Computed values

Si3N4(0001) (β phase, NH2: 6.0 nm⁻², NH: 6.0 nm⁻²), C atom (in a molecule with no bond to the surface; bonded to 3 H and C; one of 6 alike) of intact adsorbed SiH2(NHtBu)2, coverage 0.67 per nm²
functional: HSE06 ΔSCF on r2SCAN+rVV10 geometries
remark: its lab check passed, but had no case like this
EB(C 1s) (adsorbate-free surface E_vac = 0, calibrated to one experimental line): 288.99 eV

Ta on Hf's site near the interface of amorphous HfO2 on amorphous SiO2, 0.1 Å into the amorphous HfO2 from interface 2, at a site bonded to 7 O
functional: r²SCAN
remark: one site in one model; shallow levels aren't counted; includes a wider rearrangement of the stack
stable charge state at the VBM of amorphous HfO2: 1 e
q(EF = E_CBM), a-HfO2: -3 e